- rhombohedral Li4CuGa2 in R-3m, No. 166, (01-12) slab: DFT-r2SCAN surface energy per unit area 0.84 J/m2
- orthorhombic InSiPS in Pmn21, No. 31: r2SCAN+rVV10 theoretical minimum vertical gap between the valence and conduction bands 1.29 eV